Calculated properties

Within PET-OMAD-S (machine-learned potential), Au3Cd2 (I4/mmm, No. 139) (remark: doubtful: it relaxed to a cell whose proportions differ from the given one's by over 8%) is found to have a lowest ω_opt(Γ) (< 0 if imaginary) of 46.88 cm⁻¹.

RbYSTe (R3m, No. 160) was studied in LAK, where its E_f equals -1.84 eV per atom.

InAlSb2 (Pmmn, No. 59) was studied in HSE06 (remark: doubtful: it relaxed to a cell whose proportions differ from the given one's by over 8%), where its E_f equals 0.02 eV per atom.

TaRh2Ni (P4/mmm) was studied in HSE12s, where its atomic volume equals 13.4 Å3/atom.

Within r2SCAN, YPdAlSi2 (I-4m2, No. 119) is found to have a ρph(300 K) in the ab plane of 49.25 micro-ohm cm, a phonon contribution to the c-axis resistivity at 300 K of 35.58 micro-ohm cm, an electron-phonon mass enhancement parameter λ of 0.421 and an electronic MFP λe (T = 300 K) of 6.595 nm.

Within EAM (force field), AlPb3 (Pm-3m, No. 221) is found to have an incompressibility of 54 GPa.

Within r2SCAN, HfTaC2 (Pmmn) is found to have an atomic volume of 11.7 Å3/atom.

Au3TaTe4 (P-43m, No. 215) was studied in r2SCAN, where its incompressibility equals 30 GPa.

Within PET-OMat-S (machine-learned potential), ZrTiZn4 (F-43m) (+1.5% biaxial strain in the (001) plane) (remark: without LO-TO splitting) is found to have a highest-frequency Γ mode without LO–TO splitting of 278 cm⁻¹.

Ni5Ge (Cmmm, No. 65) was studied in PBEsol+SOC, where its density of electronic states g(E) within roughly 0.2 eV on either side of the Fermi level equals 1.304 states/eV per atom, its largest local spin magnetic moment μ_spin equals 0.129 Bohr magnetons and its largest single-atom μ_orb (magnitude) equals 0.011 Bohr magnetons.

Within MACE-MPA-0 (machine-learned potential), Cd2Be5Te7 (R3m, No. 160) is found to have a Voigt–Reuss–Hill shear modulus of 24.36 GPa, an aggregate Young's modulus Y (VRH) of 63.52 GPa, an elastic stiffness coefficient c11 of 89.63 GPa, an elastic stiffness coefficient c12 of 33.86 GPa, an elastic stiffness coefficient c13 of 31.83 GPa and an elastic stiffness coefficient c33 of 114.5 GPa.

NbMo2Si6 (C222) (-1% biaxial strain in the (001) plane) was studied in HSE06, where its density of electronic states g(E) within roughly 0.2 eV on either side of the Fermi level equals 0.223 states/eV per atom, its strain energy per atom equals 4.190 meV/atom and its mean in-plane normal stress in the tension-positive convention equals -4.964 GPa.